Computed values

According to PBE+D3, InBAsSb (space group Pmm2) ((001)-plane biaxial strain: +1%, cell clamped out of plane) has a DOS near E<sub>F</sub> (about ±0.2 eV) of 0.411 states/eV per atom and an avg. Fermi velocity v<sub>F</sub> of 6.564 10⁵ m/s.
At the DFT-PBE level, ScHf<sub>2</sub>Nb (space group Pmm2) shows a DOS near E<sub>F</sub> (about ±0.2 eV) of 0.944 states/eV per atom and an avg. Fermi velocity v<sub>F</sub> of 2.882 10⁵ m/s.
At the DFT (LDA) level, AuInO2 (space group P63/mmc) (+2.4% uniaxial strain along [11-20], other dimensions held) (remark: doubtful) shows a DOS near E<sub>F</sub> (about ±0.2 eV) of 0.070 states/eV per atom.
According to DFT-PBE, Mo<sub>3</sub>RuPd<sub>2</sub>Si<sub>3</sub> (space group P3m1) has a DOS near E<sub>F</sub> (about ±0.2 eV) of 0.527 states/eV per atom.
According to DFT-PBE, InLiO (space group P4/mmm) (+1.5% (001) biaxial strain) has a DOS near E<sub>F</sub> (about ±0.2 eV) of 0.164 states/eV per atom, a strain energy E<sub>s</sub> of 2.544 meV/atom and a mean biaxial stress (tension positive) of 1.873 GPa.
According to vdW-DF, AuCd$_{2}$CuSi$_{2}$ (space group F222, #22) has a DOS near E<sub>F</sub> (about ±0.2 eV) of 0.381 states/eV per atom.
At the optB88-vdW level, SrCo<sub>2</sub>ZrO<sub>6</sub> (space group P4/mmm) (remark: doubtful) shows a DOS near E<sub>F</sub> (about ±0.2 eV) of 0.462 states/eV per atom.
According to vdW-DF-C09, AuCu<sub>3</sub>In<sub>4</sub> (space group P3m1) has a DOS near E<sub>F</sub> (about ±0.2 eV) of 0.346 states/eV per atom.
According to DFT (LDA), WMoRu<sub>6</sub> (space group P-6m2) (+1% (0001) biaxial strain) has a DOS near E<sub>F</sub> (about ±0.2 eV) of 0.997 states/eV per atom.
According to DFT-PBEsol, α-Sn (space group Fd-3m) (+0.5% (111) biaxial strain) has a DOS near E<sub>F</sub> (about ±0.2 eV) of 0.051 states/eV per atom.
According to DFT (LDA), PtPdSi (space group Amm2) (+1.6% (001) biaxial strain) has a DOS near E<sub>F</sub> (about ±0.2 eV) of 0.222 states/eV per atom.
According to PBEsol+D3, Cu<sub>6</sub>AlGe (space group Pmm2) has a DOS near E<sub>F</sub> (about ±0.2 eV) of 0.277 states/eV per atom.
According to DFT-PBEsol, ZrRuSi (space group P-62m) (P = 3 GPa) has a DOS near E<sub>F</sub> (about ±0.2 eV) of 0.437 states/eV per atom.
According to DFT (r2SCAN), ThIr2 (space group Fd-3m) has a DOS near E<sub>F</sub> (about ±0.2 eV) of 0.929 states/eV per atom.
At the WC level, Y<sub>3</sub>GaP<sub>4</sub> (space group Pm-3m) (remark: doubtful) shows a DOS near E<sub>F</sub> (about ±0.2 eV) of 0.302 states/eV per atom.
According to DFT-PBEsol, NaGaZr2O6 (space group P4/mmm) has a DOS near E<sub>F</sub> (about ±0.2 eV) of 0.494 states/eV per atom.
At the DFT-PBE level, Ba<sub>2</sub>FeNbO<sub>6</sub> (space group P4/mmm) shows a DOS near E<sub>F</sub> (about ±0.2 eV) of 0.239 states/eV per atom, a spin polarisation near the Fermi level of -43.23 % and a largest atomic spin magnetic moment of 3.506 μ_B.
According to DFT (LDA), PdMoSe<sub>4</sub> (space group P2/m) (lattice parameters set to PtMoSe<sub>4</sub> values) has a DOS near E<sub>F</sub> (about ±0.2 eV) of 0.637 states/eV per atom.
At the AM05 level, PtPdGe<sub>2</sub> (space group Pmn2<sub>1</sub>) (+1% uniaxial deformation along [100]) shows a DOS near E<sub>F</sub> (about ±0.2 eV) of 0.284 states/eV per atom.
According to WC, TaVC2 (space group P4/mmm) has a DOS near E<sub>F</sub> (about ±0.2 eV) of 0.498 states/eV per atom and an avg. Fermi velocity v<sub>F</sub> of 5.253 10⁵ m/s.
At the r2SCAN+rVV10 level, C15 HfNi<sub>2</sub> shows a DOS near E<sub>F</sub> (about ±0.2 eV) of 0.553 states/eV per atom.
At the DFT (r2SCAN) level, B2 CoAl (space group Pm-3m) (+1.5% uniaxial deformation along [001]) shows a DOS near E<sub>F</sub> (about ±0.2 eV) of 0.365 states/eV per atom.
According to DFT-PBEsol, Mo<sub>3</sub>CrN<sub>4</sub> (space group P-6m2) (-0.8% (0001) biaxial strain) has a DOS near E<sub>F</sub> (about ±0.2 eV) of 0.502 states/eV per atom, a strain energy E<sub>s</sub> of 2.700 meV/atom and a mean biaxial stress (tension positive) of -6.193 GPa.
At the r2SCAN+rVV10 level, HfTi<sub>3</sub>Si<sub>2</sub>Ge<sub>2</sub> (space group Pm) (-2.25% (001) biaxial strain) shows a DOS near E<sub>F</sub> (about ±0.2 eV) of 0.305 states/eV per atom.
According to DFT (r2SCAN), RuNiSi4 (space group R-3m) (at 12 GPa) has a DOS near E<sub>F</sub> (about ±0.2 eV) of 0.277 states/eV per atom.
At the DFT (r2SCAN) level, FeCoPdNi (space group P4mm) shows a DOS near E<sub>F</sub> (about ±0.2 eV) of 0.796 states/eV per atom, a spin polarisation near the Fermi level of -67.89 % and a largest atomic spin magnetic moment of 3.032 μ_B.
At the DFT-PBEsol level, an ultrathin sheet of TaS<sub>2</sub> shows a DOS near E<sub>F</sub> (about ±0.2 eV) of 0.489 states/eV per atom.
According to DFT-PBE, an ultrathin sheet of NiSe (ε<sub>biax</sub> = +4% in plane) has a DOS near E<sub>F</sub> (about ±0.2 eV) of 1.113 states/eV per atom.
At the DFT-PBEsol level, HfNb<sub>2</sub>N<sub>3</sub> (space group P-3m1) shows a DOS near E<sub>F</sub> (about ±0.2 eV) of 0.434 states/eV per atom.
At the DFT (LDA) level, PtCuSn2 (space group P-3m1) (+2% biaxial strain in the (0001) plane) shows a DOS near E<sub>F</sub> (about ±0.2 eV) of 0.383 states/eV per atom, an avg. Fermi velocity v<sub>F</sub> of 8.997 10⁵ m/s, a strain energy E<sub>s</sub> of 8.174 meV/atom and a mean biaxial stress (tension positive) of 3.479 GPa.
According to DFT-PBE, NaMoO<sub>3</sub> (space group R-3c) (relaxed from R3c) has a DOS near E<sub>F</sub> (about ±0.2 eV) of 0.219 states/eV per atom.
At the DFT-PBEsol level, FeCoPd (space group P3m1) (+2% axial strain along [0001] at fixed cross-section) shows a DOS near E<sub>F</sub> (about ±0.2 eV) of 1.233 states/eV per atom, an avg. Fermi velocity v<sub>F</sub> of 2.394 10⁵ m/s, a spin polarisation near the Fermi level of -73.10 %, a largest atomic spin magnetic moment of 2.715 μ_B, a strain energy E<sub>s</sub> of 4.882 meV/atom and a σ<sub>uniaxial</sub> (tensile > 0) of 6.180 GPa.